ordered In<sub>0.5</sub>Al<sub>0.5</sub>N (space group Pna2<sub>1</sub>, No. 33) | r²SCAN | magnetization M: 0.00 μB per atom
ScPd<sub>6</sub>Bi (space group P4/mmm, No. 123) | r²SCAN | magnetization M: 0.00 μB per atom
chalcopyrite TlCuS<sub>2</sub> (space group I-42d, No. 122) | r²SCAN | magnetization M: 0.00 μB per atom
Cr3Ir7 (space group Amm2) | r²SCAN | magnetization M: 0.00 μB per atom
Y<sub>5</sub>Mo<sub>2</sub>O<sub>12</sub> (space group C2/m, No. 12) | r²SCAN (remark: the magnetic order is undecided) | magnetization M: 0.05 μB per atom
MgAl<sub>2</sub>S<sub>4</sub> (space group I-4, No. 82) | r²SCAN | magnetization M: 0.00 μB per atom
Li<sub>2</sub>ZnSnTe<sub>4</sub> (space group I-42m, No. 121) | r2SCAN+rVV10 | magnetization M: 0.00 μB per atom
TiTaSi (space group I4/mmm) | r²SCAN | magnetization M: 0.00 μB per atom
Hf<sub>5</sub>AgSn<sub>3</sub> (space group P6<sub>3</sub>/mcm, No. 193) | r²SCAN | magnetization M: 0.00 μB per atom
Sc<sub>2</sub>O<sub>3</sub> (space group R-3c, No. 167) | r²SCAN | magnetization M: 0.00 μB per atom
SmBiS<sub>3</sub> (space group Pnma, No. 62) | r²SCAN (remark: 4f moments left out) | magnetization M: 0.00 μB per atom
chalcopyrite NaPN<sub>2</sub> | HSE06 | magnetization M: 0.00 μB per atom
BaP<sub>3</sub> (space group P2<sub>1</sub>/c, No. 14) | r²SCAN | magnetization M: 0.00 μB per atom
CrVO4-type FePO<sub>4</sub> | r2SCAN+U | magnetization M: 0.00 μB per atom
Nb5Te (space group Cmmm) | r²SCAN | magnetization M: 0.00 μB per atom
Li2Ca4Si4O13 (space group P-1) | r²SCAN | magnetization M: 0.00 μB per atom
ordered ZnSe<sub>0.8</sub>S<sub>0.2</sub> (space group I-4, No. 82) | r2SCAN+rVV10 | magnetization M: 0.00 μB per atom
LiScO2 (space group I41/amd) | r²SCAN | magnetization M: 0.00 μB per atom
GdV2O4 (space group Pnma) | HSE06 | magnetization M: 0.00 μB per atom
n = 2 Ruddlesden–Popper Sr<sub>3</sub>Ti<sub>2</sub>O<sub>7</sub> | r2SCAN+U+rVV10 | magnetization M: 0.00 μB per atom
Mg<sub>3</sub>V<sub>2</sub>O<sub>8</sub> (space group Cmce, No. 64) | r²SCAN | magnetization M: 0.00 μB per atom
CrP2Se6 (space group R3) | r2SCAN+rVV10 | magnetization M: 0.22 μB per atom
Cs<sub>2</sub>Li<sub>2</sub>GeO<sub>4</sub> (space group P-1, No. 2) | r²SCAN | magnetization M: 0.00 μB per atom
PdAs<sub>2</sub> (space group C2/c, No. 15) | HSE06 | magnetization M: 0.00 μB per atom